First-principles data

r2SCAN+rVV10 run on bare W(110), reaction [C5H7O2]* + HfI4 → I* + [C5H7O2]HfI3* at a full inhibitor layer of acetylacetone (enol) (bound by Hacac → C5H7O2* + ½ H2; 2.7 per nm²), 1.48 nm² cell finished: qB(reacting W, TS) from Bader charge analysis = 0.09 e, qB(reacting O, TS) from Bader charge analysis = -1.27 e, qB(reacting Hf, TS) from Bader charge analysis = 2.03 e, qB(reacting I, TS) from Bader charge analysis = -0.47 e